Computed values

DD-PBE0 on HSE06 geometries gives the Ga–Ca complex (Ga(Al)–Ca(Al)) in wurtzite aluminum nitride (P63mc, no. 186) (charge +1, spin 1, about C1 symmetry, nucleus: Al with 4 N at 1.86 to 1.91 Å, 5.27 Å from the atom with the most spin) (remark: the isotropic part lacks core polarization) an isotropic ²⁷Al HFCC of -12.6 MHz and a ²⁷Al dipolar hyperfine coupling b (A∥ = a_iso + 2b) of 0.49 MHz. r2SCAN on HSE06 geometries predicts that the Zn–Hf complex (Zn(Al)–Hf(Al)) in α-aluminum oxide (charge -1, spin 1/2, about C1 symmetry, nucleus: Al with 6 O at 1.85 to 2.00 Å, 3.52 Å from the atom with the most spin) (remark: the isotropic part lacks core polarization) has an isotropic ²⁷Al HFCC of 23.1 MHz and a ²⁷Al dipolar hyperfine coupling b (A∥ = a_iso + 2b) of 1.36 MHz.